Within PET-OMat-S (machine-learned potential), Au5Ni (P4/mmm) (remark: without LO-TO splitting) is found to have a highest phonon wavenumber at q = 0 (without LO–TO splitting) of 202 cm⁻¹.
Sc4PAsBi2 (P2/m) (under 1.5 GPa) was studied in MACE-MPA-0 (machine-learned potential) (remark: without LO-TO splitting), where its highest phonon wavenumber at q = 0 (without LO–TO splitting) equals 316 cm⁻¹.
Within r2SCAN, Mn3Si2Al (Cmmm) (constrained to the Mn3Ga2Al lattice) (remark: without LO-TO splitting) is found to have a highest phonon wavenumber at q = 0 (without LO–TO splitting) of 321 cm⁻¹.
Within PBEsol, Ti2Se (P6_3/mmc) (constrained to the Ti2S lattice) (remark: without LO-TO splitting) is found to have a highest phonon wavenumber at q = 0 (without LO–TO splitting) of 387 cm⁻¹.
K2NiF4-type barium orthostannate was studied in PBEsol (remark: without LO-TO splitting), where its highest phonon wavenumber at q = 0 (without LO–TO splitting) equals 605 cm⁻¹.
Au2GeSe3 (Imm2) was studied in rev-vdW-DF2 (remark: without LO-TO splitting), where its highest phonon wavenumber at q = 0 (without LO–TO splitting) equals 226 cm⁻¹.
Within r2SCAN+D3(BJ), BiSbAlS4Br (Cm) (under biaxial strain of -2.4% in the (001) plane, other dimensions fixed) (remark: without LO-TO splitting) is found to have a highest phonon wavenumber at q = 0 (without LO–TO splitting) of 360 cm⁻¹.
Within r2SCAN, InGa3PSb3 (Pmm2) (constrained to the InAl3PSb3 lattice) (remark: without LO-TO splitting) is found to have a highest phonon wavenumber at q = 0 (without LO–TO splitting) of 307 cm⁻¹.
Within r2SCAN, Al7N4Sb3 (R3m) (remark: without LO-TO splitting) is found to have a highest phonon wavenumber at q = 0 (without LO–TO splitting) of 799 cm⁻¹.
TiW (P4/nmm) was studied in PBEsol (remark: without LO-TO splitting), where its highest phonon wavenumber at q = 0 (without LO–TO splitting) equals 275 cm⁻¹.
PtCoSi (P4/nmm) was studied in MACE-MPA-0 (machine-learned potential) (remark: without LO-TO splitting), where its highest phonon wavenumber at q = 0 (without LO–TO splitting) equals 388 cm⁻¹.
K2Na2GeO4 (C2/m) (constrained to the K2Na2SnO4 lattice) was studied in r2SCAN (remark: without LO-TO splitting), where its highest phonon wavenumber at q = 0 (without LO–TO splitting) equals 514 cm⁻¹.
LiVS3 (Cm) was studied in optB88-vdW (remark: without LO-TO splitting), where its highest phonon wavenumber at q = 0 (without LO–TO splitting) equals 539 cm⁻¹.
CoAl4 (I4/mmm) was studied in r2SCAN (remark: without LO-TO splitting), where its highest phonon wavenumber at q = 0 (without LO–TO splitting) equals 348 cm⁻¹.
Sn2Zn3SeTe4 (R-3m) was studied in r2SCAN+rVV10 (remark: without LO-TO splitting), where its highest phonon wavenumber at q = 0 (without LO–TO splitting) equals 154 cm⁻¹.
Within PET-OMat-S (machine-learned potential), Ag3CuCl4 (I-42m) (remark: without LO-TO splitting) is found to have a highest phonon wavenumber at q = 0 (without LO–TO splitting) of 219 cm⁻¹.
NbTa3CN3 (P3m1) was studied in PBEsol (remark: without LO-TO splitting), where its highest phonon wavenumber at q = 0 (without LO–TO splitting) equals 686 cm⁻¹.
delafossite ScCuO2 (R-3m) was studied in PBEsol+U (remark: without LO-TO splitting), where its highest phonon wavenumber at q = 0 (without LO–TO splitting) equals 686 cm⁻¹.
Within HSE12, δ′-NbN (P63/mmc) (+0.8% uniaxial strain along [0001]) (remark: without LO-TO splitting) is found to have a highest phonon wavenumber at q = 0 (without LO–TO splitting) of 700 cm⁻¹.
CsKCd2SPo2 (Cm) ((001) plane strained biaxially by +1.2%) was studied in HSE06 (remark: without LO-TO splitting), where its highest phonon wavenumber at q = 0 (without LO–TO splitting) equals 301 cm⁻¹.
CF5NS2 (P-1) was studied in rVV10 (remark: without LO-TO splitting), where its highest phonon wavenumber at q = 0 (without LO–TO splitting) equals 1875 cm⁻¹.
Within BEEF-vdW, γ-GaSe (R3m) (+1.6% uniaxial strain along [11-20], other dimensions held) (remark: doubtful: the differences between the cells may be largely numerical noise or rounding; without LO-TO splitting) is found to have a highest phonon wavenumber at q = 0 (without LO–TO splitting) of 284 cm⁻¹. When unstrained GaSe (γ, R3m) is measured, the highest zone-centre phonon is 307.4 cm⁻¹ (single crystal, 298 K, A1 mode, Raman scattering).
In3WTe2 (I4/mmm) was studied in r2SCAN (remark: without LO-TO splitting), where its highest phonon wavenumber at q = 0 (without LO–TO splitting) equals 232 cm⁻¹.
Within PBEsol, Ga4P3As (P3m1) ((11-20) plane strained biaxially by -0.5%) (remark: without LO-TO splitting) is found to have a highest phonon wavenumber at q = 0 (without LO–TO splitting) of 378 cm⁻¹.